Computed values

At the harmonic transition-state theory on RPBE//rev-vdW-DF2 level, the elementary step *SiClI → *SiCl + *I on tetragonal-phase MoSi2(110) with mixed Mo/Si termination (remark: no saddle, as the path falls straight to the products) shows a log10(kf/s⁻¹) at 200 °C of 10.7, a log10(kf/s⁻¹) at 300 °C of 11.0, a log10(kf/s⁻¹) at 400 °C of 11.3 and a log₁₀(k_−1/s⁻¹), reverse step, per site with θ = 1 for each reacting adsorbate, T = 300 °C of 7.2. At the r²SCAN molecular dynamics level, a struck O lattice atom in HfO2 (monoclinic baddeleyite structure, axes a < b < c, β = 99°, bonded to 4 Hf, 192-atom cell at 0 K, kicked about 3° off the line of one of its bonds, away from that neighbour, 43° from pointing at a bonded neighbour, 129° from the c axis, on a line that passes 0.9 Å from the O atom 3.7 Å ahead, one trajectory after a recoil of 35.7 eV) shows a time of maximum E_pot of 34.0 fs, a PKA displacement at the potential energy maximum of 5.27 angstrom, a d_min(Hf–Hf) reached in the cell of 2.83 angstrom, a minimum Hf–O distance reached in the cell of 1.41 angstrom and a d_min(O–O) reached in the cell of 1.17 angstrom. At the DFT (r2SCAN) level, a Zn atom (neighbours O at 1.95, 1.96, 1.99 and 2.05 Å; nearest metal Ga at 2.99 Å) in a-InGaZnO (In:Ga:Zn = 2:3:1) (defect-free, quenched sample 7) (remark: not checked against measurements; a learned potential made the glass) shows an initial-state Zn 1s core-level binding energy shift relative to the Zn average in the defect-free film of 0.00 eV. According to a mean-field microkinetic model on r²SCAN+rVV10//rev-vdW-DF2 (worse than guessing on published processes), thermal ALD of Mo5Si3 on Si-terminated Mo5Si3(110) from MoH2Cp2, then SiH2I2 (doses: 10 Pa for 2 s then 100 Pa for 10 s, with 5 s purges) (remark: this model missed its lab check; the model has no sink for the precursor's carbon, so any that stays limits growth; some by-products' volatility is assumed; no growth of Mo5Si3, with solid SiC favoured; that may be false, as this functional puts deposition too far uphill) has a net areal density of Mo atoms added per cycle at 200 °C of 0.00 atoms/nm², a net areal density of Si atoms added per cycle at 200 °C of 0.00 atoms/nm², a net areal density of Mo atoms added per cycle at 300 °C of 0.00 atoms/nm², a net areal density of Si atoms added per cycle at 300 °C of 0.00 atoms/nm², a net areal density of Mo atoms added per cycle at 400 °C of 0.00 atoms/nm² and a net areal density of Si atoms added per cycle at 400 °C of 0.00 atoms/nm².